Simulation summary

1. SnGeCr2Te6, two-dimensional crystal: HSE06 largest local magnetic moment (spin contribution) 3.384 μ_B
2. AuCrS2 (space group No. 166): r2SCAN largest local magnetic moment (spin contribution) 3.028 μ_B
3. Zr2TiSe6, neutral missing Ti atom (v_Ti) in a sheet, 36-atom cell: HSE06 largest local magnetic moment (spin contribution) 0.000 μ_B
4. CsFeS2 (space group Imm2): r²SCAN+rVV10 largest local magnetic moment (spin contribution) 3.268 μ_B
5. ScAl2N3 (space group P63mc), C substituting for N (next to 3 Al and 1 Sc), 4.17% C: r2SCAN (remark: doubtful) largest local magnetic moment (spin contribution) 0.429 μ_B
6. Sr2MgReO6 (space group Fm-3m): HSEsol largest local magnetic moment (spin contribution) 0.486 μ_B
7. CrBr3, two-dimensional crystal: WC largest local magnetic moment (spin contribution) 2.735 μ_B
8. VNiSi (space group F-43m): r2SCAN largest local magnetic moment (spin contribution) 0.910 μ_B
9. NaLiTiCoO4 (space group Cm): PBEsol largest local magnetic moment (spin contribution) 2.512 μ_B
10. defect chalcopyrite CdAl2Te4, neutral Te on the Al site (Te_Al) (site 1 of 2), 35-atom cell: PBE largest local magnetic moment (spin contribution) 0.219 μ_B
11. CoMg2Zn2O5 (space group No. 44): PBE largest local magnetic moment (spin contribution) 2.568 μ_B, energy relative to the composition-weighted average of CoZn4O5 and CoMg4O5 in their Immm forms -3.072 meV per atom
12. GeCr2SiTe6 (space group No. 146), two-dimensional crystal, 2 layers: r²SCAN+rVV10 largest local magnetic moment (spin contribution) 3.237 μ_B